{"formula": "NaCdBi", "sg": "Pnma", "case": "(101) surface", "xc": "r²SCAN+rVV10", "work function [eV]": 3.4}
{"formula": "In3B4", "sg": "C2/m", "xc": "DFT-r2SCAN", "volume [Å^3/atom]": 17}
{"formula": "K3Ni4Ta3O17", "sg": "P3m1", "xc": "DFT-HSE06", "theoretical minimum direct band gap [eV]": 1.61}
{"formula": "V2Se", "sg": "P4/nmm", "xc": "r²SCAN+rVV10", "energy gain ΔE of the spin-spiral (SS) state vs. the lowest collinear state [meV per magnetic atom]": 0.0, "canting angle from collinear alignment of the spin spiral's closest spins that rotate relative to each other [deg]": 0.00, "spin-spiral rotation angle per unit length [° per nm]": 0}
{"formula": "V(AsO4)F", "sg": "C2/m", "xc": "r²SCAN+U+rVV10", "largest atom-resolved magnetic moment [Bohr magnetons]": 0.80, "saturation magnetic polarisation J_s [T]": 0.00, "FM stabilisation energy against the most favourable competing order [meV per magnetic atom]": -1}
{"formula": "Ti2FeRh2Sn2", "sg": "P-4m2", "case": "double counting: fixed, bands: r2scan, kelvin: 600", "xc": "r²SCAN+DMFT at 600 K with a fixed double counting, paramagnetic", "PM-state E_gap (DMFT) [eV]": 0.0, "max. long-lived local moment m_z (DMFT, PM phase) [Bohr magnetons]": 0.82, "largest unscreened (instantaneous) local moment along one axis within DMFT [Bohr magnetons]": 1.81}
{"formula": "dicobalt silicate (Co2SiO4)", "sg": "I-42d", "case": "(110) surface", "xc": "DFT-r2SCAN", "surface energy per unit area [J/m^2]": 1.1}
{"formula": "ordered MnSn0.5Ge0.5", "sg": "P-6m2", "xc": "DFT-r2SCAN", "volume [Å^3/atom]": 18}
{"formula": "perovskite potassium metatantalate", "xc": "DFT-PBEsol", "K_0 [GPa]": 203, "expt.": "bulk modulus 230 GPa"}
{"formula": "TiNbN2", "sg": "P63/mmc", "xc": "DFT-r2SCAN", "density ρ [g/cm3]": 6.94, "cohesive energy [eV atom⁻¹]": 6.77, "density of states at the Fermi level [per eV per atom]": 0.599}
{"formula": "LaNbS4", "sg": "P21/c", "xc": "r²SCAN+rVV10", "theoretical minimum direct band gap [eV]": 1.19}
{"formula": "SmPtGeBr7", "sg": "P21/m", "xc": "r²SCAN+rVV10", "remark": "4f moments left out", "magnetic moment [μB/atom]": 0.0}